{"formula": "ferroelectric orthorhombic hafnium(IV) oxide", "case": "complex of a Mg-for-Hf substitution and a La-for-Hf substitution, most favourable atomic arrangement for each defect charge", "xc": "r²SCAN", "remark": "the pair may not be bound; not checked against measurements", "minimum principal component of the elastic dipole tensor, charge state -3, Fermi level at the valence band maximum (positive for expansion) [eV]": 13.5, "median eigenvalue of P_ij for q = -3 and E_F = E_v (positive = lattice expansion) [eV]": 24.6, "largest eigenvalue of the defect force-dipole tensor at charge -3, with the Fermi level at the valence band edge (positive when the defect expands the lattice) [eV]": 31.3}
{"formula": "alpha-aluminum(III) oxide", "case": "complex of a Zn-for-Al substitution and a Cl-for-O substitution, most favourable atomic arrangement for each defect charge", "xc": "r²SCAN", "remark": "the supercell may bias an open shell's anisotropy; not checked against measurements", "minimum principal component of the elastic dipole tensor, charge state +1, Fermi level at the valence band maximum (positive for expansion) [eV]": 21.7, "median eigenvalue of P_ij for q = +1 and E_F = E_v (positive = lattice expansion) [eV]": 24.6, "largest eigenvalue of the defect force-dipole tensor at charge +1, with the Fermi level at the valence band edge (positive when the defect expands the lattice) [eV]": 34.6}